Simulation summary

| Crystal | Space group | Case | Method | Remark | Result |
|---|---|---|---|---|---|
| fcc iridium | - | interstitial H (H_{i}) diffusion, path: the lowest for long-range travel | RPBE | - | activation barrier for hopping 0.31 eV |
| hydrogenated amorphous silicon, with 10% H (modelled as H12Si108) | - | one H2 molecule, at one cell's bottleneck, in a ring of 12 Si atoms, centred 1.46 Å from the nearest atom of the undisturbed glass, closest contact H to H 1.70 Å | r²SCAN on r²SCAN+rVV10 geometries | not checked against measurements; a learned potential made the glass; for the intact gas, which may also react with the glass | percolation barrier for permeation through the glass, measured from the free gas 1.11 eV; E_a for diffusion (highest transition state on the easiest route through the glass vs. the most stable site) 0.99 eV |
| etch reaction in which H3PO4 in water breaks the Zn-O bond of Zn(OH)(H2O)2-OZn(OH)(H2O)2 (a cluster mimicking IGZO, ITO or another oxide of In, Ga, Zn or Sn) | - | 3 additional explicit H₂O, etchant at 1 mol L⁻¹, path starting with binding of the new group at the metal center | LC-ωPBE-D3(BJ)/SMD//B3LYP-D4 | this method missed its lab check; the metal has fewer neighbors than in many solids, so may react far more easily than its film; the metal may hold too few waters; ωB97M-V's barriers on metals are below measured ones; forms with a further bridge, which can be much lower, were left out | ΔG‡ at 25 °C (maximum rise in G from the reactants or any prior minimum) 23.6 kJ mol⁻¹; log10(k_Eyring/s⁻¹) per bond at 25 °C with 1 mol/L etchant 8.7 |
| 8-cation-layer α-Al2O3(0001) slab (corundum, R-3c) in vacuum | - | indexed with a = 4.8 Å, b = 4.8 Å, c = 13.0 Å, coverage of 2 HF per 20 Å² on each surface | r²SCAN+rVV10 | not checked against measurements; sensitive to the arrangement of H | mean bond length of F bound to 1 cation (at the face with the lower vacuum level) 1.73 Å; mean Bader charge of F bound to 1 cation (at the face with the lower vacuum level) -0.84 e; mean cation–F bond length for 3-coordinate F on the lower-vacuum-level side 1.99 angstrom; ⟨q_Bader⟩ of F bound to 3 cations at the lower-E_vac surface -0.91 e; mean cation–O bond length for 3-coordinate O on the lower-vacuum-level side 1.81 angstrom; ⟨q_Bader⟩ of O bound to 3 cations at the lower-E_vac surface -1.65 e |
| clean TiN(100) | - | surface N atom (bonded to 5 Ti, and to Hf of the adsorbate; 0.2 Å above the adsorbate-free surface's top heavy atom) beside the adsorbed product of the step Hf(NEtMe)4 → Hf(NEtMe)3* + NEtMe*, coverage = 0.86/nm2 | RPBE ΔSCF on r²SCAN+rVV10 geometries | its lab check passed, but had no case like this; the product may have lower forms; the hole is probably overscreened in this small cell | N 1s core-electron binding energy (CEBE) from E_F on a scale anchored to one measured line 397.46 eV; N 1s core-level shift with respect to the substrate line 0.25 eV |
| reduced-density amorphous InGaZnO4 (ρ = 5.24 g cm⁻³) | - | Ga atom (bonded to 4 O; 3.65 Å from the defect) at an O vacancy holding one H (charge -1; as H on metal; the missing O was bonded to 2 Ga and 1 Zn; nearest metals Zn at 1.5 Å, Ga at 1.7 Å, Ga at 2.1 Å, In at 3.3 Å and In at 3.8 Å) | r2SCAN | such values missed their lab check; a learned potential made the glass; metals trap two of the electrons, and in HSE06 such forms are almost never as stable as charge +1 | ⁷¹Ga NMR quadrupolar coupling parameter C_Q 17.6 MHz; EFG asymmetry parameter η 0.56 |
| polar orthorhombic (Pca21) ZrO2 with Si on 6.25% of the cation sites, with the dopants filling adjacent cation planes in turn, normal to the polar phase's c axis | - | stress-free, Zr30Si2O64 cell | r²SCAN+rVV10 | - | ρ 5.856 g/cm3; effective frequency of the polar lattice vibrations 292 cm^-1 |
| (010)-oriented NiSi (Pnma axes, b shortest) with 14.2 hydrogen atoms per square nanometer adsorbed on its previously bare surface | - | surface area of 1.13 nm² per cell | r²SCAN+rVV10 | a rebuilt layer, which a real surface needn't reach; from a provisional projection; the starting surface has a lower form | average ICOHP of the H-Si bonds for added H coordinated to 1 Si -6.00 eV; ICOBI bond index of the H–Si bonds, averaged over added H with Si coordination number 1 0.86 |
| TaN | P-6m2 | free-standing 1.27 nm thick (10-10) film, 10 atomic layers, unlike faces with the top one Ta-terminated | r2SCAN | this method missed its lab check on elements' work functions | mean work function φ (upper and lower surfaces) 5.47 eV |
| C on O's site in a stack of amorphous SiO2 between Ru(0001) electrodes with 1.1 more O per nm² | - | 1.1 Å from the electrode's outer plane at interface 1, at a site bonded to 1 Ru + 1 Si, 10.5×10¹³ per cm² | HSE06 | one site in one model; the defect moves or rebonds away from this site; run without spin; only its sign was checked against measurements | ΔΦ_B,n (> 0 when the effective work function increases) -0.13 eV |
| gas-phase reaction Hf(CH3)2Cp2 + cyclo[CH2SiH2CH2SiH2] → Hf(CH2SiH2CH2SiH2CH3)(CH3)Cp2 | - | second reactant: a molecular model of a carbosilane ring of two Si; surface modeled: a low-k organosilicate | ωB97X-D3(BJ) | - | Hf–C interatomic distance for the bond that reacts in the first reactant 2.25 angstrom; Hf-C Mayer BO (reacting bond, reactant 1) 1.07; Hirshfeld charge q_Hf in reactant 1 0.53 e; Si–C bond length (reacting bond, second reactant) 1.89 angstrom; BO_Mayer(Si–C) of the reacting bond in reactant 2 1.03; Hirshfeld partial charge on Si at the reaction site of the second reactant 0.34 e |
| the aqueous conversion of [Co(C4H3O6)(H2O)3]⁻ (octahedral, quartet, ligand bound by 1 alcohol O, 1 alcohol OH and 1 carboxyl O, protonated at coordinated alcohol O) to [Co(C4H4O6)(OH)(H2O)4]⁻ (octahedral, quartet, ligand bound by 1 carboxyl O, protonated at alcohol O ×2) | - | balanced by liquid water; ligand, in any protonation state: L-tartrate | ωB97M-V/SMD//B3LYP-D4 with 12 explicit outer waters and a learned potential's vibrations | not checked against measurements; unsure by about 10 kJ/mol | standard-state Gibbs free energy change (25 °C) 3.0 kJ mol⁻¹ |
| the gas-phase dissociative ionization e⁻ + SiCl3(NH3) → SiCl2(NH3)⁺ + Cl + 2 e⁻ | - | - | r²SCAN-D4//ωB97X-D3(BJ) | not checked against measurements | thermodynamic energy threshold E_thr at 0 K 10.09 eV |
| the gas-phase dissociative electron attachment e⁻ + BClBr → BBr⁻ + Cl | - | - | B2GP-PLYP-D3(BJ)//ωB97X-D3(BJ) | not checked against measurements | thermodynamic energy threshold E_thr at 0 K 3.41 eV |
| gas-phase reaction [AlH2(OMe)]2 → 2 AlH2(OMe) | - | - | a collision-limit estimate on ωB97M-V//PBE0-D3(BJ) | not checked against measurements | upper limit of log10 k∞ (k∞ in s⁻¹) at 200 °C -7.1; upper limit of log10 k∞ (k∞ in s⁻¹) at 300 °C -2.4; upper limit of log10 k∞ (k∞ in s⁻¹) at 400 °C 0.9 |
| B-tantalum(V) oxide | C2/c | Hf_{Ta}, using elemental reference phases for the atomic chemical potentials | r²SCAN with HSE06 band edges | not checked against measurements | defect formation enthalpy with the Fermi energy at midgap -0.51 eV; most stable charge state with the Fermi level at midgap -1 e |
| alpha-quartz SiO2 | P3221 | Au on Si's site, net spin 1 μB at charge -2 and 0 μB at charge -3, in a metastable form at charge -2 | HISS | an unsure charge correction; one vibration describes it poorly; such values missed their lab check | Huang–Rhys factor in charge state -2, starting from the geometry of charge state -3 65; effective vibrational quantum ħΩ at charge -2 along the generalized coordinate Q between charge states -2 and -3 19 meV; Huang–Rhys factor in charge state -3, starting from the geometry of charge state -2 75; effective vibrational quantum ħΩ at charge -3 along the generalized coordinate Q between charge states -2 and -3 18 meV; FWHM at 0 K of the luminescence from hole capture by a centre of charge -3 0.53 eV |
| CH3CCHC(CH)O on the (321) surface of molybdenum | - | - | rev-vdW-DF2 | this method missed its lab check | energy of formation from CH4(g), H2O(g) and H2(g) 2.95 eV |
| gas-phase reaction SiH2(NMe2)2 + H2O → SiH(NMe2)2(OH) + H2 | - | - | ωB97M-V//PBE0-D3(BJ) | - | heat of reaction at 298 K (ΔH, negative if exothermic) -103.8 kJ mol⁻¹; Gibbs free energy of reaction at 298 K and 1 bar -96 kJ mol⁻¹; Gibbs free energy of reaction at 500 K and 1 bar -91 kJ mol⁻¹; Gibbs free energy of reaction at 700 K and 1 bar -87 kJ mol⁻¹ |
| SiMe3(NHSiMe3) adsorbed on bare AlN(10-10) | - | 0.59 intact molecules per nm² | r²SCAN+rVV10 | not checked against measurements; at best metastable, as a reacted form is lower in r2SCAN+rVV10 | adsorption energy, defined as E(adsorbate/surface) − E(surface) − E(free adsorbate) -2.17 eV |
| an N vacancy near the interface of pseudomorphic Al0.25Ga0.75N on GaN(0001) | - | 1.6 Å into the GaN from interface 1, the Ga face, (0001), of GaN against Al0.25Ga0.75N, at a site bonded to 4 Ga | TASK | one site in one model; shallow levels aren't counted | equilibrium trap charge state with the Fermi level at E_v of GaN 1 e; stable charge state at the CBM of GaN -1 e |
| wurtzite-type Al0.67Sc0.33N(0001) capacitor with Al-terminated CoAl(001) electrodes at zero bias | - | 8 cation monolayers, alloy ordered with zigzag chains of the minor cation, misfit taken up by straining the CsCl-type CoAl, atomically abrupt interfaces, no domain walls | LDA on r²SCAN+rVV10 geometries | the same calculation in HSE06 missed its lab check; sensitive to spin | Φ_n (P pointing away from the interface) 0.37 eV; electron barrier Φ_e at the interface with positive bound polarization charge 1.16 eV; depth of the valence-band maximum below the electrode Fermi level (P away from the interface) 2.48 eV; p-type Schottky barrier with polarisation pointing towards the interface 1.69 eV |
| Ru (0001), bare | - | reaction [C5H5N]* + Ru(PhEt)(Et-chd) → [C5H5N]Ru(PhEt)* + Et-chd (Ru(PhEt)(Et-chd) = (1-ethyl-1,4-cyclohexadiene)(ethylbenzene)ruthenium) at a full inhibitor layer of pyridine (bound by pyridine → pyridine*; 2.5 per nm²), less one molecule per cell,, 1.57 nm² supercell, gas pressure 10 Pa | transition-state theory on optB88-vdW//r²SCAN+rVV10 | not checked against measurements; a spectator ligand has slipped on or left its metal; from a constrained structure, not a true saddle; its electronic state is in doubt; with estimated vibrations | log10 of the net turnover frequency in s⁻¹ at 150 °C, neglecting competing reactions -9.0; log10 of the net turnover frequency in s⁻¹ at 250 °C, neglecting competing reactions -6.2; log10 of the net turnover frequency in s⁻¹ at 350 °C, neglecting competing reactions -5.4 |
| 4H-SiC (P63mc) with B on 1.56% of the Si sites (7.6×10²⁰ cm⁻³) | - | periodic array of neutral dopants, site beside 4 C (hexagonal), at the undoped r2SCAN lattice, site symmetry 3m, no spin-orbit coupling | HSE06 on r²SCAN geometries | not checked against measurements; another form is close in energy, and other methods may prefer it | depth of E_F below the valence-band edge for rigid undoped-host bands with the same hole count 0.139 eV; DOS at the Fermi level in the rigid-band approximation (undoped host, same hole density) 8.2e+21 per eV per cm³ |
| O2 adsorbed on the clean GaN(10-10) surface | - | 1.01 intact molecules per nm² | r²SCAN+rVV10 | - | deformation energy of the substrate 0.63 eV; energy cost of distorting the adsorbate from its free geometry to its adsorbed geometry 1.64 eV; adsorbate-surface interaction energy relative to the deformed fragments -2.95 eV; adsorption energy contribution from nonlocal vdW correlation -0.14 eV; adsorption-induced change in zero-point energy 0.07 eV; harmonic wavenumber of the highest-frequency adsorbate mode 888 cm^-1 |
| wurtzite GaN with Ca on 8.33% of the cation sites and Zr on 8.33% of the cation sites | - | (0001) film at +2% biaxial strain, one quasi-random Ga40Ca4Zr4N48 cell | r2SCAN | not checked against measurements | piezoelectrically stiffened longitudinal sound velocity along the c axis 7.11 km s⁻¹ |
| OH-terminated amorphous HfO2 (6.7 OH nm⁻²) | - | tetrakis(dimethylamido)hafnium adsorbed on a full inhibitor layer of trimethoxy(propyl)silane (bound by Si(nPr)(OMe)3 + H* → SiC5H13O2* + CH4O; 2.5 per nm²), less one molecule per cell,, 1.19 nm² supercell, gas pressure 10 Pa | transition-state theory on optB88-vdW//r²SCAN+rVV10 | not checked against measurements; one patch of a glass that a learned potential made; with estimated vibrations | log10 of the fractional coverage of physisorbed or chemisorbed intact molecules in equilibrium with the gas at 250 °C, not counting reactions -4.6 |
| tetragonal Hf0.5Zr0.5O2 in P42/nmc with La at 12.5% and Si at 6.25% of the cation sites and O vacancies at 3.12% of the O sites for charge neutrality | - | zero external stress, random alloy modelled by one Hf13Zr13La4Si2O62 SQS | HSE06 on r²SCAN+rVV10 geometries | the same calculation in r2SCAN+rVV10 missed its lab check; the tetragonal cell is distorted, and is tetragonal only on average | ΔE vs. Pca2_1 -49.6 meV per formula unit |
| β-silicon nitride | - | N_{i}, μ_tot(q = 0) = 1 μB, μ_tot(q = -1) = 0 μB, q = 0 in a metastable atomic configuration | DD-r²SCAN + one-dimensional multiphonon theory with HSE06 coupling | from an extrapolated curve; near or past the s-wave limit, so it only shows fast capture; such values missed their lab check badly, and real capture can be far faster | hole-capture cross section of the -1 charge state at room temperature, direct multiphonon process 3.5e-15 cm² |
| the aqueous oxidation of the Si-Si bond of SiH2(OH)-SiH(SiH3)2 (a cluster model of silicon) by peracetic acid | - | 3 further explicit waters, etchant at 1 mol/L, an alternative to the lowest path found, multistep oxidation | ωB97M-V/C-PCM//B3LYP-D4 | this method missed its lab check | ΔG‡ at 25 °C (maximum rise in G from the reactants or any prior minimum) 92.4 kJ mol⁻¹ |
| hexagonal tungsten carbide (WC) | P-6m2 | Cu_{C} | optB86b-vdW on r²SCAN geometries | not checked against measurements | E_sol(Cu), μ_Cu = E_bulk(Cu), μ_C = E(diamond) 6.33 eV |
| substrate-free Hf0.5Zr0.5O2 film with a thickness of 6 cation layers, cut parallel to the (001) plane of the polar Pca21 crystal | - | [001] polar axis, layer-by-layer Hf/Zr ordering, O → 2 F exchange on both faces (2 per face per 26 Å²), faces assigned by as-cut polarity | PBEsol on r²SCAN+rVV10 geometries | not checked against measurements; the film left that phase as it relaxed, and what it became depends on the search | slab excess energy over the bulk crystal and isolated HF and H2O at 0 K, divided by the combined area of both faces -1.389 J m⁻²; relative energy (references: monoclinic P21/c bulk, free HF and free H2O, 0 K) -326.4 meV per cation; electron potential energy in vacuum outside the positive polar surface minus that outside the negative one 0.00 eV |